Task: estimate the DFT-PBEsol result for Cd1 F6 K2 Zn1 (space group Fm3̄m).
Answer: calculated Eg (direct) 3.143 eV

Q: What does GW (G0W0@HSE06) give for Br1 I3 Ta1 (space group C2/m)?
A: The calculated Eg (direct) is 1.644 eV.

Q: What does rev-vdW-DF2 give for Rb1 Sc1 Te2 (space group P6₃/mmc)?
A: The calculated Eg (direct) is 1.367 eV.

Task: estimate the WC result for Ba1 I1 La1 O6 (space group P312).
Answer: calculated Eg (direct) 1.477 eV

Task: estimate the DFT-PBEsol result for Mg2Zn2S3Se (space group R3m).
Answer: calculated Eg (direct) 1.748 eV

Q: What does B1WC give for Ag1 O3 Te1 (space group P2₁/m)?
A: The calculated Eg (direct) is 2.483 eV.

Task: estimate the HSE06+D3 result for C7 F5 N1 (space group Pc).
Answer: calculated Eg (direct) 4.894 eV

Task: estimate the DFT-r2SCAN result for α-NbO₂ (space group I4₁/a) (shear strain of +3.6% between the [001] and [110] directions).
Answer: calculated Eg (direct) 0.798 eV

Task: estimate the GW (G0W0@PBEsol) result for okayamalite (Ca₂B₂SiO₇) (uniaxially strained by +2% along [100]).
Answer: calculated Eg (direct) 8.332 eV

Task: estimate the r2SCAN0 result for Nb1 O5 Ta1 (space group P4/nmm).
Answer: calculated Eg (direct) 5.186 eV

Q: What does HSE06+D3(BJ) give for C2 N2 S2 Se1 (space group Pnma) (+3.6% biaxial strain parallel to (001))?
A: The calculated Eg (direct) is 3.414 eV.

Q: What does GW (G0W0@PBEsol) give for Ba3P2O2Se6 (space group P-3m1) (on the lattice of Ba3P2O2S6)?
A: The calculated Eg (direct) is 1.946 eV.

Task: estimate the DFT (LDA) result for Hf1 O4 Zr1 (space group Cmmm).
Answer: calculated Eg (direct) 3.572 eV

Task: estimate the rVV10 result for C₄₈H₂₆N₂₀ (space group P1̄) (at a pressure of 4.5 GPa) (remark: doubtful: the gap is so narrow that the bands may be crossed or inverted).
Answer: calculated Eg (direct) 0.170 eV

Task: estimate the r2SCAN+rVV10 result for Cs3 H1 O4 S1 (space group P4̄3m) (in the Cs₃SO₄F lattice).
Answer: calculated Eg (direct) 3.343 eV

Task: estimate the r2SCANh result for Na2SnBrI3 (space group I4mm) (at 1.5 GPa).
Answer: calculated Eg (direct) 1.326 eV

Q: What does B1WC give for F2 Xe1 (space group I4/mmm)?
A: The calculated Eg (direct) is 4.667 eV.

Task: estimate the PBEsol+U result for O3 Pb1 Zn2 (space group Immm).
Answer: calculated Eg (direct) 1.979 eV

Task: estimate the PBEsol0 result for zinc-blende SiGe (uniaxially strained by -2.4% along [001]).
Answer: calculated Eg (direct) 3.297 eV

Q: What does DFT-HSE06 give for Rb2H4AsPO8 (space group C2)?
A: The calculated Eg (direct) is 6.390 eV.

Task: estimate the rev-vdW-DF2 result for POI3 (space group Pmn21) (+0.5% uniaxial strain along [001]).
Answer: calculated Eg (direct) 1.815 eV

Task: estimate the rev-vdW-DF2 result for S6 Sn1 Zr2 (space group P3̄m1) (-3.6% biaxial strain parallel to (0001)).
Answer: calculated Eg (direct) 1.177 eV

Task: estimate the DFT-HSE06 result for B4 Ca1 O7 (space group Cmcm) (+3.6% biaxial strain parallel to (001)).
Answer: calculated Eg (direct) 8.529 eV

Q: What does sX-LDA give for RbLaSe2 (space group R-3m)?
A: The calculated Eg (direct) is 2.873 eV and the directionally averaged hole effective mass (harmonic mean) is 0.564 m0.

Task: estimate the DFT-r2SCAN result for Al1 Ga2 La1 O6 (space group R3̄).
Answer: calculated Eg (direct) 4.552 eV

Q: What does DFT-HSE06 give for Ga2 Na2 Se1 Te3 (space group Fmm2)?
A: The calculated Eg (direct) is 1.345 eV.

Q: What does HSEsol+SOC give for NaBa4Ta3O12 (space group Im-3m) (+3% shear strain between [110] and [001])?
A: The calculated Eg (direct) is 4.399 eV.

Q: What does HSEsol give for C8H10 (space group Pbca) (-4.5% biaxial strain in the (100) plane, other dimensions held)?
A: The calculated Eg (direct) is 6.911 eV.

Task: estimate the HISS result for tetragonal CHN (space group I4mm).
Answer: calculated Eg (direct) 9.587 eV

Q: What does DFT-r2SCAN give for Cd1 Ga1 S1 Sb1 (space group R3m)?
A: The calculated Eg (direct) is 0.516 eV.

Task: estimate the r2SCAN+D3(BJ) result for Cl3 Si1 (space group R3̄) (-1.6% biaxial strain parallel to (0001)).
Answer: calculated Eg (direct) 5.703 eV

Q: What does SCAN0 give for Cd4 Hg2 S3 Se3 (space group P3m1)?
A: The calculated Eg (direct) is 1.731 eV.